First-principles data

PBEsol gives intermetallic BaMg2Ag4 (I4/mmm, no. 139) a density of states within about 0.2 eV of the Fermi energy of 0.328 states/eV per atom. WC predicts that intermetallic CuZr (Pm-3m, no. 221) has a density of states within about 0.2 eV of the Fermi energy of 1.367 states/eV per atom and an average v_F of 2.979 10⁵ m/s.